{"compound": "ZnPd₉Y₂", "space_group": "P4/mmm, No. 123", "method": "r2SCAN", "absorptive part ε_2 of the interband dielectric function averaged from 800 to 2500 nm": 29}
{"compound": "BaMgIn", "space_group": "Pnma", "method": "r2SCAN", "worst-axis resistivity scaling figure of merit ρ_0 × λ [×10⁻¹⁶ Ω m²]": 27.9}
{"compound": "Bi₃Ga₃Zr₁₀", "space_group": "P6̄2m, No. 189", "method": "r2SCAN", "Ga-site V_zz [×10²¹ V/m²]": 6.05, "gallium electric field gradient (EFG) asymmetry parameter": 0.77, "magnitude of e²qQ/h at the Ga site [MHz]": 25.0, "max. NQR freq. (Ga) [MHz]": 13.7, "Bi-site V_zz [×10²¹ V/m²]": 23.5, "bismuth electric field gradient (EFG) asymmetry parameter": 0.94}
{"compound": "Zr₄HfO", "space_group": "C2/c, No. 15", "method": "r2SCAN", "orbital-resolved DOS at E_F for Hf 5d (eV⁻¹ per Hf atom)": 0.54, "orbital-resolved DOS at E_F for Zr 4d (eV⁻¹ per Zr atom)": 0.52, "orbital-resolved DOS at E_F for O 2p (eV⁻¹ per O atom)": 0.024}
{"compound": "SnGaBiO₅", "space_group": "C2/c, No. 15", "method": "r2SCAN", "Bi 6s electron count per atom (filled states)": 1.9, "normalized first moment of the occupied Bi 6s projected density of states about the VBM [eV]": -8.37, "Bi 6p electron count per atom (filled states)": 1.2, "normalized first moment of the occupied Bi 6p projected density of states about the VBM [eV]": -3.46, "Ga 4s electron count per atom (filled states)": 0.5, "normalized first moment of the occupied Ga 4s projected density of states about the VBM [eV]": -5.61}
{"compound": "YMg2Pd2", "space_group": "I4/mmm", "method": "r2SCAN", "density of electronic states at ε_F [per eV per atom]": 0.45}
{"compound": "Mn2FeO4", "space_group": "C2/m", "method": "r²SCAN+U", "cell volume per atom [Å³/atom]": 11}
{"compound": "PuMnAgO₆", "space_group": "P3̄1c, No. 163", "method": "r2SCAN", "ΔH_f [eV per atom]": -1.8}
{"compound": "C7H5MgNO5", "space_group": "P21/c", "method": "r²SCAN+rVV10", "shortest H–O distance [Å]": 0.97, "shortest H–C distance [Å]": 1.08, "shortest C–O distance [Å]": 1.25, "shortest N–C distance [Å]": 1.33, "C–C nearest-neighbor distance [Å]": 1.39, "shortest Mg–O distance [Å]": 2.01}
{"compound": "Ag₃Mg₇", "space_group": "C2/m, No. 12", "method": "r2SCAN", "cell volume per atom [Å³/atom]": 20}
{"compound": "Ga₂SrBa₈", "space_group": "C2/m, No. 12", "method": "r2SCAN", "magnetization [T]": 0.033, "spin polarisation at the Fermi level [%]": -21}
{"compound": "SrCu6Sb4", "space_group": "P-6", "method": "r2SCAN", "small-sphere absorption in water over the 400–700 nm range [μm²/μm³]": 15, "small-sphere absorption in water over the 700–1350 nm range [μm²/μm³]": 5.4}